First-principles data

1. polar orthorhombic (Pca21) ZrO2 with Ca on 3.12% of the cation sites and compensating vacancies on 1.56% of the O sites, (111) film at -1% biaxial strain, one quasi-random Zr31CaO63 cell: r2SCAN+rVV10 effective coordination number of Ca 6.0, mean bond length of Ca 2.292 Å, effective coordination number of Zr 6.7, mean bond length of Zr 2.137 Å, effective coordination number of O 3.4, mean bond length of O 2.138 Å
2. gaseous CoH2, name: cobalt dihydride: ωB97X-D3(BJ) harmonic wavenumber (mode 1 of 4 in ascending order) 493 cm-1, harmonic wavenumber (mode 2 of 4 in ascending order) 493 cm-1, harmonic wavenumber (mode 3 of 4 in ascending order) 1690 cm-1, harmonic wavenumber (mode 4 of 4 in ascending order) 1828 cm-1